1. amorphous HfO2 on amorphous InGa3Zn2O8, Hf atom (bonded to 6 O at 1.98 to 2.22 Å; 2.0 Å from the defect's centre; at the interface) at an O vacancy with added 2 H (charge +4; 1.0 Å into the amorphous HfO2 from the interface) in a stack: HSE06 hybrid DFT (remark: one small model of the interface; includes a wider rearrangement of the stack; the passivant doesn't stay bonded at the defect) intrinsic-atomic-orbital (IAO) charge of Hf (ground state) 1.54 e
2. HfO2/SiO2 bilayer on (001)-oriented Si0.75Ge0.25 epitaxially strained to the Si lattice, Hf atom (bonded to 6 O at 1.92 to 2.32 Å; 0.2 Å into the amorphous SiO2 from the SiO2/HfO2 interface nearest the channel's upper face) in a stack: HSE06 hybrid DFT (remark: one small model of the interface; the alloy is an ordered stand-in) intrinsic-atomic-orbital (IAO) charge of Hf (ground state) 1.62 e
3. all-amorphous HfO2-on-In3GaZn2O8 stack, Hf atom (bonded to 6 O at 1.98 to 2.28 Å; 3.0 Å from the defect's centre; 1.7 Å into the amorphous HfO2 from the interface) at N on O's site with added H (charge +6; 1.2 Å into the amorphous In3GaZn2O8 from the interface) in a stack: HSE06 hybrid DFT (remark: one small model of the interface; includes a wider rearrangement of the stack; atoms move off their sites) intrinsic-atomic-orbital (IAO) charge of Hf (ground state) 1.61 e